Computed values

orthorhombic Ti<sub>5</sub>NbAl<sub>6</sub> (001) (Immm), thickness t = 5.9 Å / r2SCAN+SOC / density of states within about 0.2 eV of the Fermi level: 0.998 states/eV per atom
monoclinic Ca<sub>2</sub>Ag<sub>3</sub>In<sub>2</sub> (100) (C2/m), thickness t = 10.2 Å / GGA-PBEsol (remark: doubtful: this method may have relaxed the cell to another structure than the given one) / density of states within about 0.2 eV of the Fermi level: 0.505 states/eV per atom
ZrPd2In, (110) film, about 9 Å thick, with Sn for the outermost In / HSE / density of states within about 0.2 eV of the Fermi level: 0.574 states/eV per atom
cubic LaYAg<sub>2</sub> (Fm-3m) / HSE / density of states within about 0.2 eV of the Fermi level: 0.562 states/eV per atom / mean Fermi velocity: 4.664 10⁵ m/s
tetragonal ordered NbW<sub>0.8</sub>Mo<sub>0.2</sub> (P4/mmm) / HSE / density of states within about 0.2 eV of the Fermi level: 0.614 states/eV per atom
Pt3Sn2 (Pnma), (110) surface, 8.9 Å film / LDA / density of states within about 0.2 eV of the Fermi level: 0.533 states/eV per atom
trigonal TiV<sub>3</sub>C<sub>2</sub>P<sub>2</sub> (P3m1) / HSEsol / density of states within about 0.2 eV of the Fermi level: 0.282 states/eV per atom
monoclinic Ni<sub>3</sub>Si<sub>4</sub> (010) (C2/m), thickness t = 7.2 Å / HSE / density of states within about 0.2 eV of the Fermi level: 0.352 states/eV per atom
orthorhombic ScAgGa (100) (Immm), thickness t = 8.9 Å / HSE / density of states within about 0.2 eV of the Fermi level: 0.566 states/eV per atom
tetragonal AgCu (110) (P4/mmm), thickness t = 8.2 Å / r2SCAN+D4 (remark: doubtful) / density of states within about 0.2 eV of the Fermi level: 0.315 states/eV per atom
Co2PtNi4 (Imm2), (010) surface, 5.2 Å film / r²SCAN / density of states within about 0.2 eV of the Fermi level: 1.019 states/eV per atom / spin polarisation near the Fermi level: -69.01 % / largest spin moment on one atom: 2.123 μB
V4WRu (Cmmm), (100) surface, 4.2 Å film / optB88-vdW / density of states within about 0.2 eV of the Fermi level: 1.397 states/eV per atom
EuIn4 (C2/m), (110) surface, 8.8 Å film / r²SCAN / density of states within about 0.2 eV of the Fermi level: 0.515 states/eV per atom / spin polarisation near the Fermi level: 48.72 % / largest spin moment on one atom: 7.015 μB
IrRh<sub>2</sub>In<sub>3</sub>, (010) surface slab, thickness ≈ 13 Å, indexed as {110} in the underlying cubic cell, Tl substituted for the outermost In / HSE / density of states within about 0.2 eV of the Fermi level: 0.359 states/eV per atom
orthorhombic Ta<sub>2</sub>Rh<sub>3</sub> (100) (Fdd2), thickness t = 9.4 Å / v2-sregTM / density of states within about 0.2 eV of the Fermi level: 0.913 states/eV per atom
cubic BaPtGa (001) (P2<sub>1</sub>3), thickness t = 10.2 Å / r²SCAN / density of states within about 0.2 eV of the Fermi level: 0.453 states/eV per atom
Zr4CN (I41md), (110) surface, 8.1 Å film / r²SCAN / density of states within about 0.2 eV of the Fermi level: 0.698 states/eV per atom
tetragonal SrNi<sub>2</sub>Si<sub>2</sub> (I4/mmm) / LDA / density of states within about 0.2 eV of the Fermi level: 0.590 states/eV per atom
hexagonal TaCu<sub>2</sub> (P6/mmm) / vdW-DF3-opt1 / density of states within about 0.2 eV of the Fermi level: 0.329 states/eV per atom / mean Fermi velocity: 5.400 10⁵ m/s
Ta<sub>2</sub>Al<sub>3</sub>, (100) surface slab, ~9 Å thick, outermost Al replaced by Cu / GGA-PBEsol / density of states within about 0.2 eV of the Fermi level: 0.526 states/eV per atom
NiGe, (10-10) surface slab, ~10 Å thick, outermost Ni replaced by Ru / r²SCAN / density of states within about 0.2 eV of the Fermi level: 0.650 states/eV per atom
cubic MgMnAu<sub>2</sub> (110) (Fm-3m), thickness t = 6.8 Å / HSE / density of states within about 0.2 eV of the Fermi level: 0.335 states/eV per atom / largest spin moment on one atom: 4.617 μB
Ta<sub>7</sub>Mo, (100) surface slab, thickness ≈ 9 Å, indexed as {110} in the underlying cubic cell, W substituted for the outermost Mo / GGA-PBEsol / density of states within about 0.2 eV of the Fermi level: 1.139 states/eV per atom
WC-type HfS / LDA / density of states within about 0.2 eV of the Fermi level: 0.073 states/eV per atom